Calculations on the point defect Au$_\text{C}$ in 4H-carborundum (space group P6$_3$mc) (4H structure, h site of the C sublattice, defect charge +1, 1 × 10^20 defects per cm³, scattering by free carriers omitted, mean over directions) with HSE06 (partly with r2SCAN force constants) + T-matrix and Boltzmann transport (remark: the same calculation in r2SCAN missed its lab check on dopants that give free carriers; the defect's scattering is probably a little low; from a small supercell, whose images affect the defect strongly) yield a lattice thermal conductivity at 300 K with defect scattering from force-constant changes only of 124 W/(m·K).